Calculations on conduction electrons in C<sub>6</sub>H<sub>6</sub>BrCdNO<sub>3</sub> (P-1) with r²SCAN + spin-orbit coupling (remark: The electrons are so heavy that they may hop rather than move in bands, which the calculation assumes) yield a Seebeck coefficient at 900 K (doping 1e+18 per cm³) of -738 μV/K, a Seebeck coefficient at 900 K (doping 1e+19 per cm³) of -540 μV/K, a Seebeck coefficient at 900 K (doping 1e+20 per cm³) of -340 μV/K and a Seebeck coefficient at 900 K (doping 1e+21 per cm³) of -136 μV/K.
With HSE06 + spin-orbit coupling, we obtain for p-type transport in calcium tin selenide (CaSn<sub>5</sub>Se<sub>6</sub>) (C2/m) a Seebeck coefficient at 900 K (doping 1e+18 per cm³) of 66 μV/K, a Seebeck coefficient at 900 K (doping 1e+19 per cm³) of 297 μV/K, a Seebeck coefficient at 900 K (doping 1e+20 per cm³) of 213 μV/K and a Seebeck coefficient at 900 K (doping 1e+21 per cm³) of 83 μV/K.
Calculations on p-type transport in yttrium tungsten nitride (YWN<sub>3</sub>) (Ama2) with HSE06 + spin-orbit coupling yield a Seebeck coefficient at 900 K (doping 1e+18 per cm³) of 788 μV/K, a Seebeck coefficient at 900 K (doping 1e+19 per cm³) of 590 μV/K, a Seebeck coefficient at 900 K (doping 1e+20 per cm³) of 391 μV/K and a Seebeck coefficient at 900 K (doping 1e+21 per cm³) of 193 μV/K.
Calculations on p-type transport in niobium cobalt gallium antimonide (Nb<sub>2</sub>Co<sub>2</sub>GaSb) (I-42d) with HSE06 + spin-orbit coupling yield a Seebeck coefficient at 900 K (doping 1e+18 per cm³) of 685 μV/K, a Seebeck coefficient at 900 K (doping 1e+19 per cm³) of 516 μV/K, a Seebeck coefficient at 900 K (doping 1e+20 per cm³) of 324 μV/K and a Seebeck coefficient at 900 K (doping 1e+21 per cm³) of 168 μV/K.